Relaxed structures from a DFT study of these cases:
- interstitial P in MoN (Pnma)
- a neutral Mo vacancy in MoN (Pnma)
- P trapped at a vacancy of Mo in MoN (Pnma)
- a neutral N vacancy in MoN (Pnma)
- P trapped at a vacancy of N in MoN (Pnma)
- P migration by the interstitial mechanism in MoN (Pnma); at rest P takes a site of N and pushes that atom out

They can include metastable forms, forms that only their symmetry keeps from distorting, and reference structures, such as a clean host or a free molecule. Many lattices were held, and may come from another functional. Learned potentials proposed many of the starting structures, and made any amorphous part.

A supercell (47 Mo, 48 N and 1 P atoms), relaxed in r2SCAN:
96
Lattice="-5.6243 -8.5706 0 -5.6243 8.5706 0 -5.6243 0 -10.0441" pbc="T T T"
N -12.536 -0.721 -9.654
N -6.962 -0.704 -9.694
N -6.933 2.145 -9.662
N -12.556 4.984 -9.662
N -12.568 -3.565 -9.605
N -12.572 2.165 -9.602
Mo -8.439 -4.958 -8.908
Mo -8.455 -2.262 -8.873
Mo -14.044 -2.091 -8.934
Mo -14.027 0.67 -8.939
Mo -8.466 0.841 -8.867
Mo -8.425 3.537 -8.913
Mo -11.245 -2.092 -8.661
Mo -11.232 0.672 -8.652
Mo -5.605 0.776 -8.684
Mo -11.252 3.633 -8.657
Mo -11.223 6.375 -8.668
Mo -11.239 -5.054 -8.644
N -9.771 7.878 -7.963
N -9.714 -6.454 -7.946
N -9.816 -3.569 -7.947
N -9.71 -0.725 -7.943
N -9.812 2.175 -7.947
N -9.715 5 -7.948
N -12.779 -2.121 -7.114
N -7.069 -2.138 -7.141
N -12.721 0.697 -7.119
N -7.125 0.72 -7.144
N -12.779 3.594 -7.125
N -7.093 3.555 -7.129
Mo -11.264 -3.534 -6.41
Mo -11.25 -0.755 -6.396
Mo -5.628 -0.667 -6.439
Mo -5.621 2.106 -6.413
Mo -11.266 2.191 -6.413
Mo -11.244 4.955 -6.412
Mo -8.439 -3.488 -6.202
Mo -14.074 -0.658 -6.16
Mo -8.442 2.175 -6.194
Mo -8.433 -6.48 -6.122
Mo -8.437 -0.754 -6.141
Mo -8.433 4.951 -6.127
N -9.917 -4.99 -5.459
N -9.92 0.718 -5.463
N -9.91 6.42 -5.474
N -9.944 -2.144 -5.405
N -4.318 0.725 -5.409
N -9.944 3.563 -5.407
N -6.927 -3.589 -4.673
N -6.922 2.157 -4.669
N -6.962 -6.457 -4.558
N -12.556 -0.719 -4.648
N -6.94 -0.722 -4.584
N -6.96 5.003 -4.559
Mo -8.433 -4.957 -3.908
Mo -8.419 -2.221 -3.902
Mo -2.826 0.631 -3.893
Mo -8.42 0.779 -3.925
Mo -8.435 3.518 -3.885
Mo -8.446 6.488 -3.925
Mo -11.228 0.644 -3.661
Mo -5.615 3.516 -3.654
Mo -5.62 -4.965 -3.629
Mo -5.618 -2.218 -3.643
Mo -11.227 -2.089 -3.636
Mo -5.621 0.782 -3.615
N -9.678 -0.712 -2.952
N -4.221 -0.727 -2.99
N -9.768 -3.582 -2.918
N -4.103 -3.579 -2.917
N -9.774 2.131 -2.918
N -4.095 2.148 -2.914
N -7.097 -5.014 -2.098
N -7.111 -2.161 -2.112
N -1.573 0.622 -2.064
N -7.088 0.74 -2.077
N -7.128 3.587 -2.131
N -7.175 6.501 -2.047
Mo -5.632 -6.509 -1.4
Mo -5.633 -3.504 -1.38
Mo -5.548 -0.759 -1.395
Mo -11.104 -0.659 -1.387
Mo -5.632 2.189 -1.376
Mo -5.627 4.982 -1.398
Mo -8.434 -3.605 -1.109
Mo -8.358 -0.72 -1.146
P -2.286 -0.742 -1.105
Mo -8.437 2.198 -1.108
Mo -2.847 2.203 -1.109
Mo -8.475 4.926 -1.112
N -4.338 -5.013 -0.418
N -9.893 -2.139 -0.445
N -9.866 0.725 -0.415
N -4.393 0.781 -0.387
N -4.316 3.59 -0.388
N -4.368 -2.201 -0.348

A supercell (47 Mo, 48 N and 1 P atoms), relaxed in r2SCAN:
96
Lattice="-5.6243 -8.5706 0 -5.6243 8.5706 0 -5.6243 0 -10.0441" pbc="T T T"
N -12.55 -3.577 -9.639
N -12.598 -0.715 -9.616
N -6.814 -0.715 -9.636
N -12.55 2.147 -9.639
N -6.963 2.136 -9.635
N -12.587 5.005 -9.635
Mo -8.431 -5.047 -8.909
Mo -14.054 -2.188 -8.931
Mo -8.457 -2.111 -8.913
Mo -8.457 0.681 -8.913
Mo -14.054 0.758 -8.93
Mo -8.431 3.617 -8.909
Mo -11.244 -5.045 -8.651
Mo -11.243 3.615 -8.651
Mo -11.255 -2.118 -8.643
Mo -11.255 0.688 -8.643
Mo -5.608 0.791 -8.643
Mo -11.233 6.35 -8.643
N -9.77 -3.578 -7.973
N -9.77 2.148 -7.973
N -9.768 7.855 -7.977
N -9.742 -6.423 -7.903
N -9.761 -0.715 -7.903
N -9.742 4.994 -7.903
N -12.762 -2.144 -7.106
N -7.115 -2.149 -7.128
N -12.763 0.714 -7.106
N -7.114 0.719 -7.129
N -12.75 3.562 -7.122
N -7.126 3.579 -7.122
Mo -11.257 -3.567 -6.421
Mo -11.268 -0.714 -6.389
Mo -5.628 -0.715 -6.433
Mo -11.257 2.136 -6.42
Mo -5.636 2.154 -6.397
Mo -11.26 4.988 -6.397
Mo -8.43 -0.714 -6.165
Mo -8.441 -6.432 -6.137
Mo -8.447 -3.574 -6.14
Mo -14.085 -0.717 -6.125
Mo -8.447 2.142 -6.14
Mo -8.441 5.006 -6.137
N -9.912 -2.127 -5.451
N -9.932 -5.012 -5.43
N -9.913 0.698 -5.449
N -4.31 0.731 -5.437
N -9.931 3.583 -5.432
N -9.936 6.41 -5.435
N -6.913 -6.434 -4.618
N -6.969 -3.584 -4.613
N -12.59 -0.715 -4.6
N -6.896 -0.715 -4.614
N -6.969 2.153 -4.612
N -6.913 5.004 -4.618
Mo -8.425 -5.056 -3.899
Mo -8.412 -2.09 -3.913
Mo -8.412 0.659 -3.912
Mo -2.8 0.734 -3.891
Mo -8.425 3.626 -3.9
Mo -8.424 6.406 -3.89
Mo -11.221 -2.133 -3.664
Mo -11.221 0.702 -3.663
Mo -5.611 -4.983 -3.634
Mo -5.614 -2.195 -3.626
Mo -5.614 0.765 -3.626
Mo -5.611 3.553 -3.634
N -4.205 -0.715 -3.001
N -9.732 -3.578 -2.949
N -4.117 -3.571 -2.891
N -9.728 -0.715 -2.927
N -9.732 2.148 -2.949
N -4.117 2.141 -2.891
N -7.058 -7.807 -2.142
N -7.111 -5.023 -2.107
N -7.119 -2.145 -2.09
N -7.119 0.715 -2.09
N -7.111 3.593 -2.106
N -7.058 6.378 -2.143
Mo -11.236 -0.716 -1.474
Mo -5.626 -6.461 -1.417
Mo -5.65 -3.547 -1.396
Mo -5.584 -0.715 -1.412
Mo -5.65 2.116 -1.397
Mo -5.626 5.032 -1.417
Mo -8.449 -3.63 -1.127
Mo -8.431 -0.715 -1.097
Mo -8.449 2.2 -1.127
Mo -2.846 2.205 -1.103
Mo -8.471 4.935 -1.103
P -2.498 -0.714 -0.753
N -4.326 -5.015 -0.398
N -9.918 -2.165 -0.423
N -9.918 0.735 -0.423
N -4.326 3.585 -0.398
N -4.458 -2.203 -0.349
N -4.458 0.773 -0.348

A supercell (47 Mo, 48 N and 1 P atoms), relaxed in r2SCAN:
96
Lattice="-5.6243 -8.5706 0 -5.6243 8.5706 0 -5.6243 0 -10.0441" pbc="T T T"
N -12.542 -3.59 -9.642
N -12.606 -0.709 -9.632
N -6.735 -0.724 -9.559
N -12.541 2.133 -9.645
N -6.953 2.143 -9.632
N -12.574 5.009 -9.63
Mo -8.416 -5.048 -8.913
Mo -14.044 -2.207 -8.935
Mo -8.402 -2.075 -8.885
Mo -8.393 0.637 -8.903
Mo -14.056 0.774 -8.93
Mo -8.427 3.608 -8.913
Mo -11.237 -5.046 -8.667
Mo -11.255 0.669 -8.651
Mo -11.247 -2.106 -8.627
Mo -5.593 0.776 -8.623
Mo -11.226 3.603 -8.65
Mo -11.227 6.363 -8.64
N -9.76 -3.567 -7.984
N -9.761 2.106 -7.989
N -9.755 7.841 -7.97
N -9.727 -6.392 -7.895
N -9.752 -0.7 -7.893
N -9.725 4.994 -7.899
N -12.725 -2.135 -7.112
N -7.13 -2.133 -7.116
N -12.779 0.721 -7.118
N -7.085 0.717 -7.123
N -12.709 3.571 -7.122
N -7.141 3.585 -7.126
Mo -11.249 -3.596 -6.422
Mo -11.263 -0.662 -6.396
Mo -5.615 -0.748 -6.417
Mo -11.25 2.094 -6.428
Mo -5.63 2.209 -6.401
Mo -11.252 5.038 -6.405
Mo -8.449 -3.597 -6.15
Mo -8.45 2.1 -6.156
Mo -8.433 -6.372 -6.143
Mo -14.078 -0.749 -6.12
Mo -8.432 -0.666 -6.149
Mo -8.434 5.046 -6.142
N -9.911 -2.114 -5.473
N -4.287 0.749 -5.458
N -9.92 3.591 -5.457
N -9.942 -5.007 -5.403
N -9.939 0.699 -5.422
N -9.938 6.403 -5.408
N -6.903 -6.43 -4.614
N -6.984 -3.579 -4.627
N -12.598 -0.718 -4.603
N -6.917 -0.708 -4.607
N -6.986 2.149 -4.632
N -6.907 5.005 -4.612
Mo -8.426 -5.059 -3.891
Mo -8.435 -2.097 -3.921
Mo -8.438 0.674 -3.907
Mo -2.795 0.77 -3.897
Mo -8.427 3.631 -3.909
Mo -8.423 6.371 -3.876
Mo -5.615 -4.947 -3.662
Mo -11.234 -2.095 -3.654
Mo -5.636 0.787 -3.655
Mo -5.639 -2.206 -3.625
Mo -11.233 0.663 -3.625
Mo -5.614 3.527 -3.629
N -4.279 -0.704 -3.081
N -9.756 2.162 -2.95
N -9.753 -3.579 -2.95
N -4.117 -3.577 -2.879
N -9.752 -0.723 -2.892
N -4.116 2.132 -2.883
N -7.027 -7.819 -2.085
N -7.125 -5.012 -2.13
N -7.14 -2.162 -2.096
N -7.183 0.732 -2.135
N -7.09 3.573 -2.097
N -7.069 6.382 -2.134
Mo -5.734 -0.654 -1.471
Mo -5.621 -6.373 -1.409
Mo -5.646 -3.647 -1.388
Mo -11.348 -0.768 -1.413
Mo -5.646 2.087 -1.393
Mo -5.622 5.039 -1.404
Mo -8.451 -3.635 -1.126
Mo -8.505 -0.717 -1.083
Mo -8.45 2.191 -1.127
Mo -2.801 2.167 -1.121
Mo -8.419 4.958 -1.126
P -3.292 -0.775 -0.859
N -4.299 -4.989 -0.364
N -9.921 -2.175 -0.391
N -4.379 -2.108 -0.412
N -9.934 0.741 -0.427
N -4.345 0.654 -0.377
N -4.316 3.544 -0.404

A supercell (48 Mo, 47 N and 1 P atoms), relaxed in r2SCAN:
96
Lattice="-5.6243 -8.5706 0 -5.6243 8.5706 0 -5.6243 0 -10.0441" pbc="T T T"
N -6.91 -0.71 -9.655
N -12.556 -3.549 -9.627
N -12.579 -0.711 -9.637
N -12.529 2.141 -9.635
N -6.983 2.135 -9.597
N -12.57 5.002 -9.621
Mo -14.055 -2.188 -8.945
Mo -8.42 -2.069 -8.908
Mo -8.43 0.658 -8.946
Mo -14.047 0.763 -8.9
Mo -8.414 3.639 -8.906
Mo -8.362 -5.064 -8.824
Mo -11.237 0.678 -8.658
Mo -11.236 6.419 -8.655
Mo -11.236 -2.112 -8.65
Mo -5.613 0.737 -8.646
Mo -11.214 3.6 -8.639
Mo -11.262 -5.02 -8.529
N -9.746 2.135 -7.973
N -9.748 7.862 -7.967
N -9.759 -6.422 -7.872
N -9.762 -3.566 -7.926
N -9.744 -0.706 -7.913
N -9.747 5.022 -7.913
N -12.743 -2.145 -7.141
N -7.126 -2.134 -7.115
N -12.747 0.723 -7.114
N -7.118 0.71 -7.141
N -12.681 3.571 -7.072
N -7.181 3.583 -7.049
Mo -11.258 -3.554 -6.382
Mo -11.261 -0.707 -6.414
Mo -5.625 -0.723 -6.421
Mo -11.236 2.117 -6.417
Mo -5.643 2.127 -6.37
Mo -11.252 5.032 -6.406
Mo -8.431 -6.375 -6.152
Mo -8.438 -0.662 -6.166
Mo -8.447 -3.624 -6.134
Mo -14.074 -0.756 -6.145
Mo -8.452 2.083 -6.121
Mo -8.44 5.063 -6.133
N -9.913 -2.132 -5.456
N -4.292 0.738 -5.453
N -9.904 3.59 -5.464
N -9.949 -5.021 -5.411
N -9.949 0.679 -5.407
N -9.947 6.425 -5.405
N -6.898 -6.441 -4.611
N -6.971 -3.577 -4.611
N -12.59 -0.736 -4.636
N -6.904 -0.706 -4.636
N -6.984 2.128 -4.594
N -6.917 4.995 -4.595
Mo -8.416 -5.064 -3.895
Mo -8.428 -2.088 -3.923
Mo -8.425 0.65 -3.883
Mo -2.801 0.744 -3.92
Mo -8.436 3.611 -3.905
Mo -8.427 6.373 -3.88
Mo -5.634 -2.171 -3.682
Mo -11.252 0.625 -3.678
Mo -5.608 -4.959 -3.634
Mo -11.223 -2.11 -3.635
Mo -5.597 0.752 -3.63
Mo -5.619 3.513 -3.645
N -9.753 -3.605 -2.957
N -4.131 -0.739 -2.951
N -9.783 2.084 -2.979
N -4.132 -3.524 -2.914
N -9.736 -0.705 -2.892
N -4.106 2.161 -2.894
N -7.198 -7.895 -2.128
N -7.091 -4.999 -2.126
N -7.202 -2.106 -2.13
N -7.049 0.693 -2.129
N -7.136 3.568 -2.103
N -7.045 6.451 -2.129
Mo -5.668 -6.572 -1.469
Mo -5.672 -3.416 -1.435
Mo -5.629 -0.758 -1.417
Mo -11.252 -0.668 -1.39
Mo -5.613 2.209 -1.385
Mo -5.615 4.934 -1.412
Mo -8.381 2.009 -1.159
Mo -8.438 -3.631 -1.129
Mo -2.815 -0.764 -1.147
Mo -8.443 -0.668 -1.111
Mo -2.816 2.198 -1.096
Mo -8.381 5.133 -1.135
P -4.327 -5.003 -0.428
N -9.918 -2.153 -0.445
N -4.316 -2.098 -0.378
N -9.941 0.7 -0.379
N -4.293 0.704 -0.445
N -4.307 3.586 -0.369
